amorphous SiO$_2$ bearing 4.1 OH groups per square nanometer, Si atom (in Cl3Si; bonded to 3 Cl, and to O of the surface) of the adsorbed product of the step O-H* + Si(nPr)Cl3 → O-SiCl3* + C3H8, coverage 0.69 × 10¹⁴ cm⁻²
functional: r²SCAN ΔSCF on r²SCAN+rVV10 geometries
remark: its lab check passed, but had no case like this; one small patch, and a learned potential made the glass; the surface is metastable, as it has a lower form; the product may have lower forms
Si 2p3/2 XPS binding energy referred to the vacuum level of the surface before adsorption and calibrated to a single measured peak: 109.60 eV
Si 2p3/2 relative binding energy (substrate line set to zero): 0.74 eV
Si 2p3/2 initial-state shift vs. the substrate line: 1.01 eV
final-state contribution to the Si 2p3/2 core-level shift relative to the substrate peak: -0.27 eV

gas-phase dissociative electron attachment e⁻ + Si(iPr)F2 → SiF2 + iPr⁻
functional: r²SCAN-D4//ωB97X-D3(BJ)
remark: not checked against measurements
minimum energy thermochemically required for the reaction at 0 K: 1.99 eV